Computed values

HSE06@PBE gives CsRbZrF6 (P-3m1) (+1.5% uniaxial strain along [1-100], other dimensions held) a calculated smallest direct gap of 9.530 eV.
vdW-DF predicts that orthorhombic AgCuHgI4 (P222) (+1% biaxial strain in the (001) plane) has a calculated smallest direct gap of 0.777 eV.
PBEsol predicts that orthorhombic ordered Ga0.75Al0.25P (Amm2) (+1.5% biaxial strain in the (001) plane, other dimensions held) has a calculated smallest direct gap of 1.446 eV.
Experiment gives In0.5Al0.5N (alloy, wurtzite, P63mc) an optical gap of 2.56 eV (film, sputtered on sapphire, degenerate n-type 10^20-10^21 cm-3, Burstein-Moss shifted). B3LYP gives trigonal ordered In0.5Al0.5N (P3m1) a calculated smallest direct gap of 2.064 eV.